Calculated properties

compound	space group	case	theory	remark	result
CdH12TeO9	R3	at 3 GPa	DFT (PBEsol)	-	m$_{e}$* 1.77 m₀
Pd2AlSn	P21/c	-	DFT (PBEsol)	-	atomic volume 17.1 Å3/atom
tetragonal O$_{2}$Si	I4$_{1}$/amd	-	r²SCAN+D3(BJ)	doubtful: it includes the strain energy of another functional's geometry	ΔE relative to Pa$\bar{3}$ -299.2 meV per atom
trigonal Hf$_{2}$S$_{8}$TaZr	P3m1	at 8 GPa	rev-vdW-DF2	-	atomic volume 18.6 Å3/atom
monoclinic IrMn$_{3}$RhSe$_{8}$	Cm	at 2 GPa	DFT-LDA	not the ground state	average DOS within approximately ±0.4 eV of the Fermi level 0.686 states/eV per atom; electron spin polarization in an energy window around E$_{F}$ -1.26 %; max. atomic spin moment m$_{s}$ 3.285 μB
ZrSc2Ti3Sn3	Amm2	-	r2SCAN meta-GGA	-	E$_{form}$ -0.48 eV atom⁻¹
monoclinic ordered LaCdSi$_{0.25}$Ge$_{0.75}$	C2	-	DFT (PBEsol)	-	atomic volume 24.8 Å3/atom
tetragonal FeO$_{4}$Sb	I4$_{1}$md	-	TPSS	-	average DOS within approximately ±0.4 eV of the Fermi level 0.288 states/eV per atom; electron spin polarization in an energy window around E$_{F}$ -28.45 %; max. atomic spin moment m$_{s}$ 2.699 μB
orthorhombic Hf$_{3}$Rh	Cmcm	-	DFT (PBEsol)	-	B$_{0}$ 136 GPa
Sn3Pb2Si3	P3m1	-	MACE-MPA-0 (machine-learned potential)	-	shear modulus (VRH average) 17.37 GPa; isotropic Young's modulus in the Voigt–Reuss–Hill (VRH) scheme 46.48 GPa; C$_{11}$ 72.59 GPa; C$_{12}$ 38.72 GPa; C$_{13}$ 32.50 GPa; C$_{33}$ 78.42 GPa
trigonal Ag$_{4}$CoCu$_{3}$	P3m1	+1.5% biaxial strain in the (10-10) plane	DFT-LDA	-	average DOS within approximately ±0.2 eV of the Fermi level 0.556 states/eV per atom; electron spin polarization in an energy window around E$_{F}$ -46.37 %; max. atomic spin moment m$_{s}$ 1.737 μB
tetragonal Nb$_{2}$Si$_{2}$Ta	P4/mbm	-	DFT (PBEsol)	-	E$_{form}$ -0.70 eV atom⁻¹
monoclinic Hg$_{3}$Te$_{7}$Zn$_{4}$	Cm	-	DFT (PBEsol)	-	E$_{form}$ -0.28 eV atom⁻¹
cubic AgNi$_{2}$Pb	Fm$\bar{3}$m	-	r2SCAN meta-GGA	-	average DOS within approximately ±0.4 eV of the Fermi level 0.620 states/eV per atom; shear modulus (VRH average) 29.11 GPa; isotropic Young's modulus in the Voigt–Reuss–Hill (VRH) scheme 81.42 GPa; C$_{11}$ 145.3 GPa; C$_{12}$ 127.9 GPa; C$_{44}$ 61.44 GPa
layered perovskite Nb$_{2}$O$_{7}$Sr$_{2}$	Cmc2$_{1}$	-1% uniaxial strain along [100]	DFT (PBEsol)	doubtful	directional harmonic mean hole mass ⟨1/m$_{h}$*⟩⁻¹ 1.876 m₀
KRb5Cu2Br4	C2/m	on the lattice of KRb5Au2Br4	HSE06 hybrid DFT	-	B$_{0}$ 11 GPa